## Co substituting for Ni at the Σ7 (321)[-111] symmetric tilt grain boundary in CsCl-type NiAl, one solute atom per 0.92 nm²
DFT (PBEsol) results
remark: not checked against measurements
min E_seg vs. substitutional solute in bulk NiAl (E_seg < 0: segregation favored): -0.08 eV